DFT results

| Compound | Functional | Remark | Segregation energy relative to the same defect in bulk IrAl (negative = favourable) [eV] |
|---|---|---|---|
| diffusion of the interstitial O along the Σ3 (112)[1-10] symmetric tilt grain boundary in CsCl-type IrAl | RPBE | not checked against measurements | -1.60 |